Q: What does r2SCAN+rVV10 give for the band of the N-H stretch of weakly hydrogen-bonded NH bonded to two Si (one mode per cell) at the reacting site before the step N-H* + Hf(NEtMe)4 → N-Hf(NEtMe)3* + HNEtMe on β-Si3N4(0001) with 6.0 NH2 and 6.0 NH per nm² (1.5 nm² cell) (remark: such values missed their lab check in r2SCAN+rVV10)?
A: The harmonic vibrational wavenumber ν̃ is 3394 cm^-1 and the harmonic freq. (deuterated, H → D) is 2480 cm^-1.

Q: What does rev-vdW-DF2 give for the band of the umbrella of CH3 bonded to Si (3 modes per cell) at the reacting site after the step O-H* + SiMe3(NMe2) → O-SiMe3* + HNMe2 on hydroxylated m-HfO2(-111) (2.3 terminal OH and 2.3 μ-OH per nm²) (1.3 nm² cell) (remark: such values missed their lab check in r2SCAN+rVV10; the product may have lower forms)?
A: The intensity-weighted average harmonic wavenumber is 1236 cm^-1.

Q: What does rev-vdW-DF2 give for the band of the bend of GeH bonded to Ge and two Si (2 modes per cell) at the reacting site after the step NH3(g) → NH2* + H* (at the two atoms of one dimer (bare Ge and bare Ge)) on Si(001)-2×1 with adsorbed H on all spectator sites (2.4 nm² cell) (remark: the product may have lower forms)?
A: The intensity-weighted average harmonic wavenumber is 533 cm^-1.

Task: estimate the rev-vdW-DF2 result for the band of the O-H stretch of OH bonded to Si (2 modes per cell) at the reacting site before the step Mo(CO)6 → Mo(CO)5* + CO on OH-terminated α-cristobalite SiO2(101) with 4.9 single Si-OH groups per nm² (1.6 nm² cell) (remark: such values missed their lab check in r2SCAN+rVV10).
Answer: intensity-weighted average harmonic wavenumber 3621 cm^-1